Computed values

Te on I's site in ThNI (space group P4/nmm) (in the growth that favours it most) was studied in r2SCAN+rVV10 with HSE06 band edges, where its defect formation energy at mid-gap equals 0.30 eV.
Within r2SCAN, the (103) surface of LaNi2P2 (space group I4/mmm) (ending in Ni over P) is found to have an outward relaxation of surface Ni atoms relative to the slab center of -0.62 Å.
Within r2SCAN, the (210) surface of NbPtSi (space group Pnma) (ending in Si over Nb) is found to have a surface energy of 1.90 J/m^2.
Within r2SCAN+rVV10, Cu2RhCl6 (space group P-1) is found to have a total magnetic moment per atom of 0.11 μB per atom.
A Nb-on-Ti substitution in SnTiO4 (space group Cm) (2a site at (0.34, 0, 0.82)) was studied in r2SCAN with HSE06 band edges (remark: further charges may be stable), where its number of unpaired electrons in the +1 charge state equals 0.00 and its number of unpaired electrons in the 0 charge state equals 1.
Within r2SCAN, the (001) facet of lautite (CuAsS) (top layer S, then As) is found to have a surface energy of 0.59 J/m^2.
The (10-10) surface of ZrRuSi (space group P-62m) (ending in Zr over Si) was studied in r2SCAN, where its workfunction equals 3.79 eV.
A dilute B-on-Ge substitution in orthorhombic NiGe (space group Pnma) was studied in r2SCAN, where its solution enthalpy at the solid solubility limit equals 1.15 eV and its solute-induced volume change equals -7.7 Å³ per solute atom.
Within r2SCAN, the (001) facet of RhMg5 (space group C2/m) (top layer Mg, then Mg and Mg) is found to have a workfunction of 3.69 eV.
A random alloy of Nb3Te0.5Pb0.5 (space group Pm-3n) was studied in r2SCAN, where its average niobium–tellurium nearest-neighbour (NN) separation equals 2.95 Å and its average niobium–lead nearest-neighbour (NN) separation equals 2.98 Å.
Within r2SCAN with HSE06 band edges, an O-on-F substitution in BaSiF6 (space group R-3m) is found to have a donor level (1+/0) above E_v of 1.51 eV, a donor level (1+/0) below E_c of 8.65 eV, an acceptor level (0/1-) above E_v of 4.42 eV and an acceptor level (0/1-) below E_c of 5.75 eV.
Within r2SCAN with HSE06 band edges, interstitial H in Ti3O3N2 (space group Cm) (optimal growth conditions for forming the defect) (remark: further charges may be stable) is found to have an energy of formation for net charge +1 with the electron chemical potential at the VBM of -1.34 eV and an energy of formation for net charge -1 with the electron chemical potential at the VBM of 4.53 eV.